* 3R-MoS2 [R3m], Br on S's site, on the 3a site with 3 Mo neighbours at a mean 2.40 Å: DFT-HSE06 (remark: a charge may not be stable; this method missed its lab check) lowest stable net charge -1 e
* GaAl3P4 [#215], substitutional ruthenium on the aluminum site, an ordered alloy: DD-RSH-CAM (remark: a charge may not be stable) lowest stable net charge -2 e